Computed values

Crystal  Case  Theory  Remark  H − H(separated reactants) at 298 K [kJ/mol]
post-reaction complex of the gas-phase protolysis Rh(NH₂)₂F₄ + NH₃ → Rh(NH₂)₃F₃ + HF  quartet spin state  PBE0-D3(BJ)//ωB97X-D3(BJ)  not checked against measurements  -90.9
the reactant complex of the gas-phase ligand exchange TaHBr4 + AlH3 → TaH2Br3 + AlH2Br  singlet  PW6B95-D3(BJ)//ωB97X-D3(BJ)  not checked against measurements  -131.9